Computed values

bare W(110) versus amorphous HfO2 with 6.7 OH per nm², initial uptake of tetrakis(dimethylamido)hafnium after the inhibitor bis(dimethylamino)dimethylsilane (100 Pa; a full layer wherever it stays), precursor at 10 Pa
functional: transition-state theory on optB88-vdW//r2SCAN+rVV10 (no better than guessing on published processes)
remark: r2SCAN+rVV10 missed its lab check on sticking probabilities; first steps on ideal surfaces, not a film's selectivity; one patch of a glass that a learned potential made; the limits are for a further step that takes 1 s or no time; this approach missed its lab check on selectivity; uptake on HfO2 is rough; uptake on W(110) may be too high
lower bound on the base-10 logarithm of the uptake rate on W(110) relative to HfO2 at 150 °C: -12.4
lower bound on the base-10 logarithm of the uptake rate on W(110) relative to HfO2 at 250 °C: -9.9
lower bound on the base-10 logarithm of the uptake rate on W(110) relative to HfO2 at 350 °C: -8.2
upper limit of the common logarithm of the uptake rate on W(110) divided by that on HfO2, 150 °C: -5.4
upper limit of the common logarithm of the uptake rate on W(110) divided by that on HfO2, 250 °C: -4.2
upper limit of the common logarithm of the uptake rate on W(110) divided by that on HfO2, 350 °C: -3.4